Simulation summary

1. MnPb₂Si₂O₇Cl in No. 100: hybrid DFT (HSE06) modulus of elasticity (HSE06) 111 GPa, modulus of rigidity 44.2 GPa, bulk modulus calculated with the HSE06 hybrid functional 77 GPa, polycrystalline Poisson's ratio 0.259
2. Mg₂SrH₆ in No. 123: the RPA on a reaction (on r²SCAN's orbitals) RPA decomposition energy per H₂ released 0.88 eV per molecule
3. Ag₂Sr₂O₃ in No. 43: hybrid DFT (HSE06) calculated energy gap 3.25 eV
4. Cu₉Si₁₂CO₃₂F₆ in No. 2: r²SCAN+U+rVV10 bulk modulus B 45 GPa
5. Al₂Co₅Te₃ in No. 186: r²SCAN+rVV10 (remark: the magnetic order is undecided) maximum magnetic moment on an individual atom 2.02 Bohr magnetons, magnetization 0.26 T, Fermi-level spin polarization magnitude 9 %, energy by which FM order is favored over the best competing order 0.0 meV per magnetic atom
6. AlSbF₈ in No. 12: DFT (r2SCAN) calculated energy gap 5.44 eV
7. Sn₂AlCuO₆ in No. 1: r²SCAN+rVV10 magnetization M 0.00 μB per atom
8. Cs₂Te (caesium telluride) in No. 225, (3 3 1)-oriented surface: r²SCAN+rVV10 surface energy σ 0.21 J m-2
9. Ca7MnO8 in R-3m: DFT (r2SCAN) ρ_calc 3.60 g/cc
10. Ba₇Ti₆SiB₁₄O₄₂ in No. 167: r²SCAN+rVV10 calculated energy gap 2.90 eV
11. PtSn₃O₅ in No. 7: r²SCAN+rVV10 magnetization M 0.00 μB per atom
12. LaGeNbSe5 in P21: r²SCAN+rVV10 magnetization M 0.00 μB per atom
13. (01-11) TaTiB₂N surface in No. 156: DFT (PBEsol) surface energy σ 3.18 J m-2
14. ZrC₂N₄ in No. 60: r²SCAN+rVV10 cell volume per atom 14.8 Å3/atom
15. AlMnSi₂ in No. 63: DFT (r2SCAN) (remark: the magnetic order is undecided) maximum magnetic moment on an individual atom 2.18 Bohr magnetons, magnetization 0.00 T, Fermi-level spin polarization magnitude 0.00 %, energy by which FM order is favored over the best competing order -1 meV per magnetic atom
16. Rh₂Nb₂B₃ in No. 15: DFT (r2SCAN) magnetization M 0.00 μB per atom